r2SCAN meta-GGA run on Li3BrICl in No. 9, +0.75% biaxial strain in the (100) plane finished: maximum first-shell bond length around lithium = 2.778 angstrom, out-of-plane strain ε⊥ for the (100) orientation = -0.553 %
r²SCAN0 run on NaYW2O8 in No. 82 finished: computed bandgap = 6.6 eV
r2SCAN meta-GGA run on InAl3NSb3 in No. 160 (remark: without LO-TO splitting) finished: maximum zone-center phonon frequency (no LO-TO splitting) = 529 cm^-1
BEEF-vdW run on Co2ZrGe2 in No. 139 finished: computed bandgap = 0.0 eV
r2SCAN meta-GGA run on In7P2As3Sb2 in No. 160, -1.5% uniaxial strain along [1-100] (remark: without LO-TO splitting) finished: maximum zone-center phonon frequency (no LO-TO splitting) = 316 cm^-1
GAM run on GaBP2 in No. 8 (remark: doubtful) finished: electron effective mass = 0.39 m_0
r2SCAN meta-GGA run on BaZnOTe in No. 63 finished: directionally averaged hole effective mass (harmonic mean) = 0.574 m_0
HSE06 hybrid DFT run on CuPdP in No. 216 finished: computed bandgap = 0.0 eV
PET-MAD-S 1.6 (machine-learned potential) run on K4SeSO6 in No. 156, -1% biaxial strain in the (0001) plane finished: E(ε) − E(0) = 0.772 meV atom⁻¹, direction-averaged in-plane stress σip (positive for tension) = -0.666 GPa
HSE06 hybrid DFT run on Sc3TiAu4 in P4/mmm, on the lattice of Sc3TiIr4 finished: DOS near EF (about ±0.2 eV) = 0.605 states/eV per atom
r²SCAN+SOC run on Ti2N in No. 164, on the lattice of Hf2N finished: ⟨vF⟩ = 2.254 10⁵ m/s
r2SCAN meta-GGA run on cubic NbC, -1% biaxial strain in the (110) plane finished: DOS near EF (about ±0.2 eV) = 0.346 states/eV per atom, ⟨vF⟩ = 8.474 10⁵ m/s, unscreened plasma energy averaged over polarisation directions = 7.733 eV, ⟨ρλ⟩ (orientational average) = 7.111 10⁻¹⁶ Ω m², E(ε) − E(0) = 4.416 meV atom⁻¹, direction-averaged in-plane stress σip (positive for tension) = -6.467 GPa